{"formula": "BaSnZnSb2", "sg": "Cc, monoclinic", "case": "V_Ba (q = 0) center, 30-atom supercell, elemental reference states", "xc": "PBEsol", "energy of formation [eV]": 2.9}
{"formula": "B3N2P", "sg": "C222, orthorhombic", "case": "N_P (q = 0) center, 24-atom supercell, elemental reference states", "xc": "HSE06", "remark": "doubtful: it includes the strain energy of another functional's geometry", "energy of formation [eV]": -2.4}
{"formula": "Ti8N4O", "sg": "P-4m2, tetragonal", "case": "V_Ti (q = 0) center (next to 1 N and 2 O), 26-atom supercell, elemental reference states", "xc": "rev-vdW-DF2", "remark": "doubtful: it includes the strain energy of another functional's geometry", "energy of formation [eV]": 2.6}
{"formula": "Zr8Al2C3N3", "sg": "P-3m1", "case": "neutral C-on-N antisite (site 1 of 2), 48-atom cell, from the pure elements", "xc": "r2SCAN", "energy of formation [eV]": 1.4}